Computed values

At the r²SCAN+rVV10 level, Bi at the Mo position in 2H-MoSe2 [P63/mmc] shows a net atomic charge of Bi from Bader analysis, defect charge state +1 of 1.10 e and a net atomic charge of Bi from Bader analysis, defect charge state -2 of 1.04 e.